OFR2 gives AsCu3 (space group Pm-3m) (remark: doubtful) an average electron speed at the Fermi level of 8.994 10⁵ m/s.
rSCAN gives PdTe (space group P63mc) (remark: doubtful) an average electron speed at the Fermi level of 5.565 10⁵ m/s.